{"formula": "3C-carborundum", "sg": "F-43m", "case": "vacancy–B complex (VC–BC), most stable configuration on the diffusion path", "xc": "r2SCAN", "remark": "not checked against measurements", "lowest of the three principal elastic dipole components, charge +1, Fermi level pinned to the VBM (positive = lattice dilation) [eV]": 3.7, "elastic dipole P_mid (intermediate eigenvalue, positive for outward expansion of the crystal), charge +1, E_F = VBM [eV]": 6.5, "largest eigenvalue of the defect force-dipole tensor at charge +1, with the Fermi level at the valence band edge (positive when the defect expands the lattice) [eV]": 8.4}
{"formula": "α-Al2O3", "sg": "R-3c", "case": "interstitial Ag, in the lowest form on its migration path", "xc": "r2SCAN", "remark": "a rival form or path lies close; the supercell may bias an open shell's anisotropy; not checked against measurements", "lowest of the three principal elastic dipole components, charge +2, Fermi level pinned to the VBM (positive = lattice dilation) [eV]": 20.1, "elastic dipole P_mid (intermediate eigenvalue, positive for outward expansion of the crystal), charge +2, E_F = VBM [eV]": 27.9, "largest eigenvalue of the defect force-dipole tensor at charge +2, with the Fermi level at the valence band edge (positive when the defect expands the lattice) [eV]": 55.5}
{"formula": "A-type lanthanum sesquioxide", "case": "vacancy–Ti complex (VLa–TiLa), most stable configuration on the diffusion path", "xc": "PBEsol", "remark": "not checked against measurements", "lowest of the three principal elastic dipole components, charge -2, Fermi level pinned to the VBM (positive = lattice dilation) [eV]": -6.9, "elastic dipole P_mid (intermediate eigenvalue, positive for outward expansion of the crystal), charge -2, E_F = VBM [eV]": -4.2, "largest eigenvalue of the defect force-dipole tensor at charge -2, with the Fermi level at the valence band edge (positive when the defect expands the lattice) [eV]": 2.4}
{"formula": "monoclinic zirconium(IV) oxide", "sg": "P2_1/c", "case": "Ar in an interstitial position (Ar_i), most stable configuration on the diffusion path", "xc": "r2SCAN", "remark": "not checked against measurements", "lowest principal elastic dipole moment at charge 0 (positive sign: defect expands the lattice) [eV]": 11.9, "middle principal value of the elastic dipole tensor P_ij at q = 0 (positive = expands the crystal) [eV]": 15.3, "elastic dipole tensor, max. principal value (q = 0, > 0 for expansion) [eV]": 16.9}
{"formula": "bixbyite diindium trioxide", "case": "vacancy–N complex (VO–NO), ground-state configuration in each charge state", "xc": "DD-r2SCAN", "remark": "not checked against measurements", "lowest of the three principal elastic dipole components, charge +1, Fermi level pinned to the VBM (positive = lattice dilation) [eV]": 2.7, "elastic dipole P_mid (intermediate eigenvalue, positive for outward expansion of the crystal), charge +1, E_F = VBM [eV]": 4.7, "largest eigenvalue of the defect force-dipole tensor at charge +1, with the Fermi level at the valence band edge (positive when the defect expands the lattice) [eV]": 7.0}
{"formula": "HfZrO4", "sg": "Pc", "case": "Ti on Hf's site, an ordered alloy, in its lowest form at each charge", "xc": "HSE06", "remark": "the supercell may bias an open shell's anisotropy; not checked against measurements", "lowest of the three principal elastic dipole components, charge -2, Fermi level pinned to the VBM (positive = lattice dilation) [eV]": 0.0, "elastic dipole P_mid (intermediate eigenvalue, positive for outward expansion of the crystal), charge -2, E_F = VBM [eV]": 7.2, "largest eigenvalue of the defect force-dipole tensor at charge -2, with the Fermi level at the valence band edge (positive when the defect expands the lattice) [eV]": 9.1}
{"formula": "monoclinic hafnium(IV) oxide", "case": "F–F complex (FO–FO), ground-state configuration in each charge state", "xc": "r2SCAN", "remark": "not checked against measurements", "lowest principal elastic dipole moment at charge 0 (positive sign: defect expands the lattice) [eV]": -8.5, "middle principal value of the elastic dipole tensor P_ij at q = 0 (positive = expands the crystal) [eV]": 0.6, "elastic dipole tensor, max. principal value (q = 0, > 0 for expansion) [eV]": 2.3}
{"formula": "cubic magnesium monoxide (MgO)", "sg": "Fm-3m", "case": "H–Na complex (H_i–Na_Mg), ground-state configuration in each charge state", "xc": "DD-r2SCAN", "remark": "not checked against measurements", "lowest principal elastic dipole moment at charge 0 (positive sign: defect expands the lattice) [eV]": 5.2, "middle principal value of the elastic dipole tensor P_ij at q = 0 (positive = expands the crystal) [eV]": 9.9, "elastic dipole tensor, max. principal value (q = 0, > 0 for expansion) [eV]": 10.9}
{"formula": "β-trisilicon tetranitride", "case": "Y substituting for Si (YSi), ground-state configuration in each charge state", "xc": "DD-r2SCAN", "remark": "not checked against measurements", "lowest of the three principal elastic dipole components, charge -1, Fermi level pinned to the VBM (positive = lattice dilation) [eV]": 21.0, "elastic dipole P_mid (intermediate eigenvalue, positive for outward expansion of the crystal), charge -1, E_F = VBM [eV]": 31.4, "largest eigenvalue of the defect force-dipole tensor at charge -1, with the Fermi level at the valence band edge (positive when the defect expands the lattice) [eV]": 35.5}
{"formula": "wurtzite AlN", "sg": "P63mc", "case": "Mg on Al's site next to interstitial H, in its lowest form at each charge", "xc": "HSE06", "remark": "not checked against measurements", "lowest principal elastic dipole moment at charge 0 (positive sign: defect expands the lattice) [eV]": 6.7, "middle principal value of the elastic dipole tensor P_ij at q = 0 (positive = expands the crystal) [eV]": 9.2, "elastic dipole tensor, max. principal value (q = 0, > 0 for expansion) [eV]": 10.7}
{"formula": "diamond cubic Si", "sg": "Fd-3m", "case": "interstitial S, in the lowest form on its migration path", "xc": "HSE06", "remark": "the same calculation in r2SCAN missed its lab check", "lowest principal elastic dipole moment at charge 0 (positive sign: defect expands the lattice) [eV]": 3.5, "middle principal value of the elastic dipole tensor P_ij at q = 0 (positive = expands the crystal) [eV]": 5.4, "elastic dipole tensor, max. principal value (q = 0, > 0 for expansion) [eV]": 24.4}
{"formula": "α-quartz silicon(IV) oxide", "case": "Os substituting for Si (OsSi), ground-state configuration in each charge state", "xc": "DD-r2SCAN", "remark": "the supercell may bias an open shell's anisotropy; not checked against measurements", "lowest of the three principal elastic dipole components, charge +1, Fermi level pinned to the VBM (positive = lattice dilation) [eV]": -1.7, "elastic dipole P_mid (intermediate eigenvalue, positive for outward expansion of the crystal), charge +1, E_F = VBM [eV]": 0.6, "largest eigenvalue of the defect force-dipole tensor at charge +1, with the Fermi level at the valence band edge (positive when the defect expands the lattice) [eV]": 5.1}
{"formula": "monoclinic gallium sesquioxide", "case": "H–Mg complex (H_i–Mg_Ga), ground-state configuration in each charge state", "xc": "DD-r2SCAN", "remark": "the supercell may bias an open shell's anisotropy; not checked against measurements", "lowest of the three principal elastic dipole components, charge +1, Fermi level pinned to the VBM (positive = lattice dilation) [eV]": 3.2, "elastic dipole P_mid (intermediate eigenvalue, positive for outward expansion of the crystal), charge +1, E_F = VBM [eV]": 7.0, "largest eigenvalue of the defect force-dipole tensor at charge +1, with the Fermi level at the valence band edge (positive when the defect expands the lattice) [eV]": 10.7}
{"formula": "zinc-blende indium monophosphide", "case": "O–O complex (OP–OP), ground-state configuration in each charge state", "xc": "DD-r2SCAN", "lowest principal elastic dipole moment at charge 0 (positive sign: defect expands the lattice) [eV]": -21.3, "middle principal value of the elastic dipole tensor P_ij at q = 0 (positive = expands the crystal) [eV]": -16.5, "elastic dipole tensor, max. principal value (q = 0, > 0 for expansion) [eV]": -9.5}
{"formula": "rutile GeO2", "sg": "P42/mnm", "case": "F on O's site next to a vacancy of Ge, in its lowest form at each charge", "xc": "DD-r2SCAN", "remark": "the supercell may bias an open shell's anisotropy; not checked against measurements", "lowest of the three principal elastic dipole components, charge -2, Fermi level pinned to the VBM (positive = lattice dilation) [eV]": 1.1, "elastic dipole P_mid (intermediate eigenvalue, positive for outward expansion of the crystal), charge -2, E_F = VBM [eV]": 9.2, "largest eigenvalue of the defect force-dipole tensor at charge -2, with the Fermi level at the valence band edge (positive when the defect expands the lattice) [eV]": 15.7}
{"formula": "sinoite (disilicon dinitride oxide)", "case": "vacancy–O complex (VN–ON), ground-state configuration in each charge state", "xc": "r2SCAN", "remark": "not checked against measurements", "lowest principal elastic dipole moment at charge 0 (positive sign: defect expands the lattice) [eV]": -20.5, "middle principal value of the elastic dipole tensor P_ij at q = 0 (positive = expands the crystal) [eV]": 0.4, "elastic dipole tensor, max. principal value (q = 0, > 0 for expansion) [eV]": 12.5}
{"formula": "diamond (carbon)", "case": "H in an interstitial position (H_i), ground-state configuration in each charge state", "xc": "HSE06", "lowest principal elastic dipole moment at charge 0 (positive sign: defect expands the lattice) [eV]": 3.6, "middle principal value of the elastic dipole tensor P_ij at q = 0 (positive = expands the crystal) [eV]": 3.6, "elastic dipole tensor, max. principal value (q = 0, > 0 for expansion) [eV]": 35.7}
{"formula": "cubic boron nitride (BN)", "sg": "F-43m", "case": "Cr substituting for B (CrB), ground-state configuration in each charge state", "xc": "DD-r2SCAN", "remark": "not checked against measurements", "lowest of the three principal elastic dipole components, charge -1, Fermi level pinned to the VBM (positive = lattice dilation) [eV]": 26.3, "elastic dipole P_mid (intermediate eigenvalue, positive for outward expansion of the crystal), charge -1, E_F = VBM [eV]": 32.8, "largest eigenvalue of the defect force-dipole tensor at charge -1, with the Fermi level at the valence band edge (positive when the defect expands the lattice) [eV]": 32.8}
{"formula": "wurtzite gallium mononitride", "sg": "P6_3mc", "case": "W substituting for Ga (WGa), ground-state configuration in each charge state", "xc": "r2SCAN", "remark": "not checked against measurements", "lowest of the three principal elastic dipole components, charge +3, Fermi level pinned to the VBM (positive = lattice dilation) [eV]": 3.4, "elastic dipole P_mid (intermediate eigenvalue, positive for outward expansion of the crystal), charge +3, E_F = VBM [eV]": 15.0, "largest eigenvalue of the defect force-dipole tensor at charge +3, with the Fermi level at the valence band edge (positive when the defect expands the lattice) [eV]": 15.0}
{"formula": "C54 TiSi2", "sg": "Fddd", "case": "Ti on Si's site", "xc": "RPBE", "remark": "not checked against measurements", "P_min, lowest principal value of the elastic dipole tensor P_ij (P > 0 for expansion) [eV]": 1.2, "intermediate principal elastic dipole component (sign convention: positive = expansive) [eV]": 4.0, "elastic dipole tensor, max. principal value (> 0 for expansion) [eV]": 11.7}
{"formula": "rutile SnO2", "sg": "P42/mnm", "case": "Zn on Sn's site, in its lowest form at each charge", "xc": "HSE06", "remark": "not checked against measurements", "lowest of the three principal elastic dipole components, charge -2, Fermi level pinned to the VBM (positive = lattice dilation) [eV]": 1.7, "elastic dipole P_mid (intermediate eigenvalue, positive for outward expansion of the crystal), charge -2, E_F = VBM [eV]": 2.6, "largest eigenvalue of the defect force-dipole tensor at charge -2, with the Fermi level at the valence band edge (positive when the defect expands the lattice) [eV]": 6.3}
{"formula": "fcc Ir", "sg": "Fm-3m", "case": "Au on Ir's site next to a vacancy of Ir, in the lowest form on its migration path", "xc": "r2SCAN", "remark": "the same calculation in PBEsol missed its lab check", "P_min, lowest principal value of the elastic dipole tensor P_ij (P > 0 for expansion) [eV]": -6.8, "intermediate principal elastic dipole component (sign convention: positive = expansive) [eV]": -5.6, "elastic dipole tensor, max. principal value (> 0 for expansion) [eV]": -4.9}
{"formula": "monoclinic indium gallium zinc oxide (InGaZnO4)", "sg": "P2/m", "case": "Li in an interstitial position (Li_i), cation-ordered structure, lowest-energy configuration along the migration path", "xc": "r2SCAN", "remark": "a rival form or path lies close; not checked against measurements", "lowest of the three principal elastic dipole components, charge +1, Fermi level pinned to the VBM (positive = lattice dilation) [eV]": 3.0, "elastic dipole P_mid (intermediate eigenvalue, positive for outward expansion of the crystal), charge +1, E_F = VBM [eV]": 4.8, "largest eigenvalue of the defect force-dipole tensor at charge +1, with the Fermi level at the valence band edge (positive when the defect expands the lattice) [eV]": 10.2}